Computed values

a-Si$_{3}$N$_{4}$ with 4.3 NH$_{2}$/nm² and 4.3 NH/nm², reaction [C11H19O2]* + Hf(NMe2)4 → NMe2* + [C11H19O2]Hf(NMe2)3 (Hf(NMe2)4 = tetrakis(dimethylamido)hafnium) at a full inhibitor layer of 2,2,6,6-tetramethyl-3,5-heptanedione (enol) (bound by Hthd + NH2* → C11H19O2* + NH3; 1.7 per nm²), surface cell area 1.16 nm², p = 10 Pa by transition-state theory on r2SCAN+rVV10 (remark: not checked against measurements; from a constrained structure, not a true saddle; its edge-sharing tetrahedra may be unusually reactive; one patch of a glass that a learned potential made; the final products' energy is unknown; the slab has a lower form; with estimated vibrations) -> log10 of the net rate per site in s⁻¹, ignoring competing reactions (150 °C) -82.7, log10 of the net rate per site in s⁻¹, ignoring competing reactions (250 °C) -68.2, log10 of the net rate per site in s⁻¹, ignoring competing reactions (350 °C) -58.3
bare Cu(111) slab, reaction HfCl4 → HfCl3* + Cl* at a full inhibitor layer of butylphosphonic acid (bound by BuPO3H2 → PC4H10O3* + ½ H2; 5.4 per nm²), surface cell area 1.48 nm², p = 10 Pa by transition-state theory on rev-vdW-DF2//r2SCAN+rVV10 (remark: not checked against measurements; from a constrained structure, not a true saddle; the final products' energy is unknown; the inhibitors move aside, over an unknown barrier; the top may be a constrained point on the way into the layer; with estimated vibrations) -> log10 of the net rate per site in s⁻¹, ignoring competing reactions (150 °C) -37.8, log10 of the net rate per site in s⁻¹, ignoring competing reactions (250 °C) -30.5, log10 of the net rate per site in s⁻¹, ignoring competing reactions (350 °C) -25.5
pristine (100) surface of TiN, reaction MoCl5 → MoCl4* + Cl* at a full inhibitor layer of ethanol (bound by EtOH → C2H5O* + ½ H2; 6.7 per nm²), less one molecule per cell,, surface cell area 1.78 nm², p = 10 Pa by transition-state theory on optB88-vdW//r2SCAN+rVV10 (remark: not checked against measurements; a product has no bond to the surface, and might desorb; from a constrained structure, not a true saddle; its electronic state is in doubt; the product can fall back, so it assumes a further step that takes 1 s; with estimated vibrations) -> log10 of the net rate per site in s⁻¹, ignoring competing reactions (250 °C) -3.9, log10 of the net rate per site in s⁻¹, ignoring competing reactions (400 °C) -2.9, log10 of the net rate per site in s⁻¹, ignoring competing reactions (550 °C) -3.2
bare Ru(0001) slab, reaction [C4H9N]H* + HfCp(NMe2)3 → [C4H9N]Hf(C5H5)(NMe2)2* + HNMe2 (HfCp(NMe2)3 = (cyclopentadienyl)tris(dimethylamido)hafnium) at a full inhibitor layer of butylamine (bound by BuNH2 → C4H10N* + ½ H2; 2.5 per nm²), surface cell area 1.57 nm², p = 10 Pa by transition-state theory on r2SCAN+rVV10 (remark: not checked against measurements; an unconfirmed saddle; the separated products may be too high; with estimated vibrations) -> log10 of the net rate per site in s⁻¹, ignoring competing reactions (150 °C) -11.4, log10 of the net rate per site in s⁻¹, ignoring competing reactions (250 °C) -10.6, log10 of the net rate per site in s⁻¹, ignoring competing reactions (350 °C) -10.0
amorphous TiO2 with 4.1 OH per nm², reaction [C2H3O2]* + MoCl5 → Cl* + [C2H3O2]MoCl4* at a full inhibitor layer of acetic acid (bound by AcOH + OH* → C2H3O2* + H2O; 4.1 per nm²), less one molecule per cell,, 1.46 nm² cell, gas at 10 Pa by transition-state theory on HSE06-D3(BJ)//r2SCAN+rVV10 (remark: not checked against measurements; an unconfirmed saddle; one patch of a glass that a learned potential made; other bonds change too; the product can fall back, so it assumes a further step that takes 1 s; with estimated vibrations) -> log10 of the net rate per site in s⁻¹, ignoring competing reactions (250 °C) -7.9, log10 of the net rate per site in s⁻¹, ignoring competing reactions (400 °C) -9.3, log10 of the net rate per site in s⁻¹, ignoring competing reactions (550 °C) -10.1
non-crystalline SiO$_{2}$ with 4.1 surface OH groups per square nanometer, reaction O-[C3H9Si]* + Ru(dmpd)2 → O-Ru(dmpd)* + [C3H9Si]dmpd (Ru(dmpd)2 = bis(2,4-dimethylpentadienyl)ruthenium) at a full inhibitor layer of (dimethylamino)trimethylsilane (bound by SiMe3(NMe2) + H* → SiC3H9* + C2H7N; 2.8 per nm²), surface cell area 1.45 nm², p = 10 Pa by transition-state theory on r2SCAN+rVV10 (remark: not checked against measurements; from a constrained structure, not a true saddle; one patch of a glass that a learned potential made; the final products' energy is unknown; the slab has a lower form; with estimated vibrations) -> log10 of the net rate per site in s⁻¹, ignoring competing reactions (150 °C) -51.3, log10 of the net rate per site in s⁻¹, ignoring competing reactions (250 °C) -41.8, log10 of the net rate per site in s⁻¹, ignoring competing reactions (350 °C) -35.3
amorphous HfO2 with 6.7 OH per nm², reaction O-H* + HfCp2Me2 → O-Hf(C5H5)2Me* + CH4 (HfCp2Me2 = bis(cyclopentadienyl)dimethylhafnium) at a full inhibitor layer of trimethoxy(propyl)silane (bound by Si(nPr)(OMe)3 + H* → SiC5H13O2* + CH4O; 2.5 per nm²), less one molecule per cell,, 1.19 nm² cell, gas at 10 Pa by transition-state theory on rev-vdW-DF2//r2SCAN+rVV10 (remark: not checked against measurements; one patch of a glass that a learned potential made; with estimated vibrations) -> log10 of the net rate per site in s⁻¹, ignoring competing reactions (150 °C) -9.4, log10 of the net rate per site in s⁻¹, ignoring competing reactions (250 °C) -8.1, log10 of the net rate per site in s⁻¹, ignoring competing reactions (350 °C) -7.2
bare Mo(110), reaction Mo(NtBu)2(NMe2)2 → Mo(NtBu)2(NMe2)* + NMe2* (Mo(NtBu)2(NMe2)2 = bis(tert-butylimido)bis(dimethylamido)molybdenum) at a full inhibitor layer of butanal (bound by butanal → C4H7O* + ½ H2; 5.9 per nm²), 1.54 nm² cell, gas at 10 Pa by transition-state theory on optB88-vdW//r2SCAN+rVV10 (remark: not checked against measurements; a structure isn't fully relaxed; from a constrained structure, not a true saddle; the final products' energy is unknown; with estimated vibrations) -> log10 of the net rate per site in s⁻¹, ignoring competing reactions (150 °C) -54.8, log10 of the net rate per site in s⁻¹, ignoring competing reactions (250 °C) -45.7, log10 of the net rate per site in s⁻¹, ignoring competing reactions (350 °C) -39.5
pristine (110) surface of NiAl, reaction [C6H6N]* + HfCl4 → Cl* + [C6H6N]HfCl3 at a full inhibitor layer of aniline (bound by aniline → C6H6N* + ½ H2; 4.3 per nm²), less one molecule per cell,, surface cell area 0.92 nm², p = 10 Pa by transition-state theory on optB88-vdW//r2SCAN+rVV10 (remark: not checked against measurements; from a constrained structure, not a true saddle; with estimated vibrations) -> log10 of the net rate per site in s⁻¹, ignoring competing reactions (150 °C) 2.2, log10 of the net rate per site in s⁻¹, ignoring competing reactions (250 °C) 2.4, log10 of the net rate per site in s⁻¹, ignoring competing reactions (350 °C) 2.3
amorphous Ta2O5 with 4.7 OH per nm², reaction O-[C5H13O2Si]* + Hf(NMe2)4 → O-Hf(NMe2)3* + [C5H13O2Si]NMe2 (Hf(NMe2)4 = tetrakis(dimethylamido)hafnium) at a full inhibitor layer of trimethoxy(propyl)silane (bound by Si(nPr)(OMe)3 + H* → SiC5H13O2* + CH4O; 1.6 per nm²), less one molecule per cell,, 1.27 nm² cell, gas at 10 Pa by transition-state theory on rev-vdW-DF2//r2SCAN+rVV10 (remark: not checked against measurements; from a constrained structure, not a true saddle; one patch of a glass that a learned potential made; other bonds change too; the slab has a lower form; with estimated vibrations) -> log10 of the net rate per site in s⁻¹, ignoring competing reactions (150 °C) -19.0, log10 of the net rate per site in s⁻¹, ignoring competing reactions (250 °C) -16.6, log10 of the net rate per site in s⁻¹, ignoring competing reactions (350 °C) -15.1
bare W(110), reaction Mo(NtBu)2(NMe2)2 → Mo(NtBu)2(NMe2)* + NMe2* (Mo(NtBu)2(NMe2)2 = bis(tert-butylimido)bis(dimethylamido)molybdenum) at a full inhibitor layer of (dimethylamino)trimethylsilane (bound by SiMe3(NMe2) → SiC5H14N* + ½ H2; 2.0 per nm²), 1.48 nm² cell, gas at 10 Pa by transition-state theory on optB88-vdW//r2SCAN+rVV10 (remark: not checked against measurements; a product has no bond to the surface, and might desorb; an unconfirmed saddle; its electronic state is in doubt; the inhibitors move aside, over an unknown barrier; with estimated vibrations) -> log10 of the net rate per site in s⁻¹, ignoring competing reactions (150 °C) -25.4, log10 of the net rate per site in s⁻¹, ignoring competing reactions (250 °C) -21.8, log10 of the net rate per site in s⁻¹, ignoring competing reactions (350 °C) -19.5
non-crystalline InGaZnO$_{4}$ with 6.9 surface OH groups per square nanometer, reaction [C6H6N]* + MoO2Cl2 → Cl* + [C6H6N]MoO2Cl at a full inhibitor layer of aniline (bound by aniline + OH* → C6H6N* + H2O; 4.3 per nm²), surface cell area 1.16 nm², p = 10 Pa by transition-state theory on HSE06-D3(BJ)//r2SCAN+rVV10 (remark: not checked against measurements; from a constrained structure, not a true saddle; one patch of a glass that a learned potential made; the slab has a lower form; with estimated vibrations) -> log10 of the net rate per site in s⁻¹, ignoring competing reactions (250 °C) -2.2, log10 of the net rate per site in s⁻¹, ignoring competing reactions (400 °C) -1.7, log10 of the net rate per site in s⁻¹, ignoring competing reactions (550 °C) -1.3